Simulation summary

Formula	System	Method	Remark	Result
gaseous MnOBr2	name: dibromooxomanganese	ωB97M-V//ωB97X-D3(BJ)	not checked against measurements	ionization energy (adiabatic, cation rearranged) 9.69 eV; EA_vert 3.17 eV
gaseous BMeI2	name: diiodo(methyl)borane	r2SCAN-D4//ωB97X-D3(BJ)	not checked against measurements	ionization energy (adiabatic, cation rearranged) 8.88 eV; EA_vert 0.44 eV; adiabatic electron affinity (AEA) 0.93 eV; VDE of the anion 1.73 eV
gaseous CHClI2	name: chlorodiiodomethane	ωB97M-V//ωB97X-D3(BJ)	not checked against measurements	ionization energy (adiabatic, cation rearranged) 9.19 eV; EA_vert 0.50 eV; AEA (anion consists of loosely bound fragments) 1.51 eV
gaseous AlCl2(thf)	name: dichloro(tetrahydrofuran)aluminium	ωB97M-V//ωB97X-D3(BJ)	not checked against measurements	first adiabatic ionization energy 5.49 eV
gaseous CCl2I2	name: dichlorodiiodomethane	CCSD(T)//ωB97X-D3(BJ)	not checked against measurements	ionization energy (adiabatic, cation rearranged) 9.24 eV; EA_vert 0.99 eV; adiabatic electron affinity (AEA) 1.79 eV
gaseous i-C3F7CN	name: heptafluoroisobutyronitrile	B2GP-PLYP-D3(BJ)//ωB97X-D3(BJ)	not checked against measurements; DFT may falsely share the charge between the ion's pieces	adiabatic ionization energy (the cation is much stretched) 12.46 eV
gaseous Nb(SiH3)Cl3	name: trichloro(silyl)niobium	ωB97M-V//ωB97X-D3(BJ)	not checked against measurements	first adiabatic ionization energy 7.72 eV
gaseous ZnCl2(AsH3)	name: (arsine)dichlorozinc	B2GP-PLYP-D3(BJ)//ωB97X-D3(BJ)	not checked against measurements; DFT may falsely share the charge between the ion's pieces	adiabatic ionisation energy (cation relaxes to weakly associated fragments) 9.43 eV
gaseous GeF4(OH2)	name: aquatetrafluorogermanium	ωB97M-V//ωB97X-D3(BJ)	not checked against measurements; DFT may falsely share the charge between the ion's pieces	adiabatic ionisation energy (cation relaxes to weakly associated fragments) 11.90 eV
gaseous MoCl5(AsH3)	name: (arsine)pentachloromolybdenum	ωB97M-V//ωB97X-D3(BJ)	not checked against measurements	adiabatic ionisation energy (cation relaxes to weakly associated fragments) 7.93 eV; EA_vert 3.75 eV
gaseous RhI3	name: rhodium triiodide	B2GP-PLYP-D3(BJ)//ωB97X-D3(BJ)	not checked against measurements; a ground state's spin is unsure	ionization energy (adiabatic, cation rearranged) 9.07 eV; adiabatic electron affinity (AEA) 3.20 eV
gaseous GaEt2Cl	name: chlorodiethylgallium	CCSD(T)//ωB97X-D3(BJ)	not checked against measurements	first adiabatic ionization energy 8.85 eV; adiabatic electron affinity (AEA) 0.50 eV; VDE of the anion 1.49 eV
gaseous RhFCl	name: chlorofluororhodium	CCSD(T)//ωB97X-D3(BJ)	not checked against measurements; a ground state's spin is unsure	first adiabatic ionization energy 10.55 eV
gaseous CF2ClCF2Cl	name: 1,2-dichlorotetrafluoroethane	CCSD(T)//ωB97X-D3(BJ)	not checked against measurements; DFT may falsely share the charge between the ion's pieces	adiabatic ionization energy (the cation is much stretched) 11.70 eV
gaseous CHClBr2	name: dibromochloromethane	CCSD(T)//ωB97X-D3(BJ)	not checked against measurements	ionization energy (adiabatic, cation rearranged) 10.24 eV; AEA (anion consists of loosely bound fragments) 1.27 eV; anion VDE (anion is a weakly bound complex of fragments) 3.82 eV
gaseous SiH2Cl	name: chlorosilyl radical	ωB97M-V//ωB97X-D3(BJ)	-	first adiabatic ionization energy 7.75 eV; adiabatic electron affinity (AEA) 1.93 eV
gaseous TiF2	name: titanium difluoride	PBE0-D3(BJ)//ωB97X-D3(BJ)	not checked against measurements	first adiabatic ionization energy 7.89 eV; EA_vert 0.85 eV; adiabatic electron affinity (AEA) 0.84 eV; VDE of the anion 0.95 eV
gaseous ZnBr2	name: zinc dibromide	B2GP-PLYP-D3(BJ)//ωB97X-D3(BJ)	not checked against measurements	first adiabatic ionization energy 10.75 eV; EA_vert 0.38 eV; adiabatic electron affinity (AEA) 1.19 eV; VDE of the anion 2.35 eV
gaseous WF3	name: tungsten trifluoride	PBE0-D3(BJ)//ωB97X-D3(BJ)	not checked against measurements; includes a large, rough spin-orbit shift; a ground state's spin is unsure	first adiabatic ionization energy 8.52 eV
gaseous HCOF	name: formyl fluoride	r2SCAN-D4//ωB97X-D3(BJ)	-	first adiabatic ionization energy 12.06 eV
gaseous CoI2	name: cobalt diiodide	CCSD(T)//ωB97X-D3(BJ)	not checked against measurements; a ground state's spin is unsure	first adiabatic ionization energy 9.44 eV
gaseous Cu(OH)(dmap)	name: (1-dimethylamino-2-propoxo)(hydroxo)copper	B2GP-PLYP-D3(BJ)//ωB97X-D3(BJ)	not checked against measurements; a ground state's spin is unsure; the ion is at best metastable	first adiabatic ionization energy 8.42 eV
gaseous RuO2	name: ruthenium dioxide	CCSD(T)//ωB97X-D3(BJ)	not checked against measurements	first adiabatic ionization energy 9.83 eV; EA_vert 2.09 eV; adiabatic electron affinity (AEA) 2.27 eV; VDE of the anion 2.20 eV
gaseous ZnEt(NMe2)	name: (dimethylamido)(ethyl)zinc	PBE0-D3(BJ)//ωB97X-D3(BJ)	not checked against measurements; a structure keeps a stray imaginary mode	first adiabatic ionization energy 7.13 eV